Calculations on SbS [F-43m] with r2SCAN+D3(BJ) yield a D(E) averaged from about 0.2 eV below to about 0.2 eV above E_F of 0.648 states/eV per atom, a mean Fermi speed of 6.870 10⁵ m/s and a total-energy difference E − E_P-3m1 of 617.1 meV/atom.
With LAK, we obtain for hexagonal CoTiSi [No. 189] (-4.5% (10-10) biaxial strain) a D(E) averaged from about 0.2 eV below to about 0.2 eV above E_F of 0.687 states/eV per atom.
With GGA-PBEsol, we obtain for orthorhombic NiPtCoSi3 [No. 25] (uniaxial ε_[100] = -3.6%, ε_⊥ = 0) a D(E) averaged from about 0.2 eV below to about 0.2 eV above E_F of 0.526 states/eV per atom, a strain energy of 12.03 meV/atom and a uniaxial stress (+ tensile, − compressive) of -8.156 GPa.
Calculations on tetragonal Mn2CeBaO6 [No. 123] with GGA-PBEsol yield a D(E) averaged from about 0.2 eV below to about 0.2 eV above E_F of 0.898 states/eV per atom, a spin polarization near the Fermi level of 75.41 % and a maximum site-projected spin moment of 2.861 Bohr magnetons.
With HSEsol, we obtain for tetragonal Fe5ZrSc4 [No. 123] (under an applied pressure of 6 GPa) (remark: doubtful) a D(E) averaged from about 0.2 eV below to about 0.2 eV above E_F of 0.638 states/eV per atom, a spin polarization near the Fermi level of -30.31 % and a maximum site-projected spin moment of 2.876 Bohr magnetons.
With DFT-LDA, we obtain for orthorhombic CuTa [No. 67] (lattice parameters set to TaAu values) a D(E) averaged from about 0.2 eV below to about 0.2 eV above E_F of 0.853 states/eV per atom and a mean Fermi speed of 4.090 10⁵ m/s.
With HSE, we obtain for Ca4CdSn2 [R-3m] (at 8 GPa) a D(E) averaged from about 0.2 eV below to about 0.2 eV above E_F of 0.189 states/eV per atom.
Calculations on YSc4Ni5 [P4/mmm] with GGA-PBEsol (remark: doubtful) yield a D(E) averaged from about 0.2 eV below to about 0.2 eV above E_F of 0.615 states/eV per atom.
Calculations on rhombohedral PtCsF6 [No. 166] (-2% strain applied along the [1-100] axis) with WC (remark: doubtful: the cells may differ in a second way, such as a distortion that only some of them made, so their differences needn't come from the stated change) yield a D(E) averaged from about 0.2 eV below to about 0.2 eV above E_F of 1.449 states/eV per atom, a strain energy of -2.602 meV/atom and a uniaxial stress (+ tensile, − compressive) of -0.355 GPa.
Calculations on orthorhombic Co2InAsP [No. 42] (lattice parameters set to MgCo2AsP values) with AM05 yield a D(E) averaged from about 0.2 eV below to about 0.2 eV above E_F of 0.704 states/eV per atom.
With SOGGA, we obtain for orthorhombic ordered Mg0.5Zn0.5LaIn [No. 71] a D(E) averaged from about 0.2 eV below to about 0.2 eV above E_F of 1.010 states/eV per atom.
With r²SCAN, we obtain for FeCoSi [P63/mmc] (on the lattice of FeCoGa) a D(E) averaged from about 0.2 eV below to about 0.2 eV above E_F of 0.696 states/eV per atom, a spin polarization near the Fermi level of -53.23 % and a maximum site-projected spin moment of 2.817 Bohr magnetons.
With r²SCAN, we obtain for orthorhombic FeCr3 [No. 63] a D(E) averaged from about 0.2 eV below to about 0.2 eV above E_F of 0.880 states/eV per atom, a spin polarization near the Fermi level of 39.47 % and a maximum site-projected spin moment of 2.077 Bohr magnetons.
Calculations on orthorhombic Ir5RuMoTa [No. 25] with BLYP yield a D(E) averaged from about 0.2 eV below to about 0.2 eV above E_F of 0.519 states/eV per atom.
With GGA-PBEsol, we obtain for rhombohedral Ni3Mn2 [No. 166] (remark: doubtful: the run may have ended in a false, metastable or unconverged electronic or spin state) a D(E) averaged from about 0.2 eV below to about 0.2 eV above E_F of 1.883 states/eV per atom, a maximum site-projected spin moment of 0.010 Bohr magnetons and a spin polarization near the Fermi level of -3.13 %.
Calculations on RuCo3Pt2Ni2 [P-4m2] (at 4 GPa) with TM yield a D(E) averaged from about 0.2 eV below to about 0.2 eV above E_F of 1.169 states/eV per atom, a spin polarization near the Fermi level of -20.91 % and a maximum site-projected spin moment of 1.754 Bohr magnetons.